Simulation summary

RPBE on rescaled r2SCAN geometries (VASP) predicts that interstitial N at the coherent twin boundary on (111) in Au (Fm-3m) (remark: not checked against measurements) has a segregation energy at the lowest-energy site in the fault (negative = bound) of -0.059 eV.